Simulation summary

tetragonal InCaSr2O in P4/mmm | r2SCAN meta-GGA (remark: doubtful) | density of states within about 0.2 eV of the Fermi level 0.424 states/eV per atom
tetragonal SnInPd2 in P4/mmm | WC | density of states within about 0.2 eV of the Fermi level 0.316 states/eV per atom
orthorhombic Al4NiRu3 in Pmmm | OFR2 | density of states within about 0.2 eV of the Fermi level 0.524 states/eV per atom
Ca2ScRuO6 in Fm-3m | DFT-LDA (remark: not the ground state) | density of states within about 0.2 eV of the Fermi level 0.505 states/eV per atom | spin polarisation near the Fermi level 5.10 % | largest spin moment on one atom 0.718 μB